| crystal | symmetry | case | method | result | experiment |
|---|---|---|---|---|---|
| SiC | P3m1 | +1% uniaxial strain along [0001] | r2SCAN | hole eff. mass (directional harmonic avg.) 0.575 mₑ | unstrained SiC (phase not stated): hole mass = 1 m_e |
| trigonal vanadium diiodide (VI$_{2}$) | #164 | - | PBE+D3(BJ) | hole eff. mass (directional harmonic avg.) 1.549 mₑ; VRH shear modulus G 13.40 GPa; Young's modulus (Voigt–Reuss–Hill average) 33.62 GPa; single-crystal elastic constant C11 63.84 GPa; single-crystal elastic constant C12 17.10 GPa; single-crystal elastic constant C13 10.33 GPa | - |